Computed values

At the r2SCAN+rVV10 on rescaled r2SCAN geometries level, the Sᵢ defect in CTi (#225) (S_C plus the kicked-out C atom, p_H₂S = p_H₂ = 1 bar, competing compounds not considered) (remark: not checked against measurements; the lowest interstitial has a host atom off its site, which may take a high barrier to reach; in the undisturbed crystal it would dissolve less, bind to vacancies much more strongly and perhaps move faster) shows a base-10 logarithm of the solid solubility of sulfur at 100 °C in atoms per matrix atom of -44.2, a base-10 logarithm of the solid solubility of sulfur at 400 °C in atoms per matrix atom of -25.3 and a base-10 logarithm of the solid solubility of sulfur at 800 °C in atoms per matrix atom of -16.4.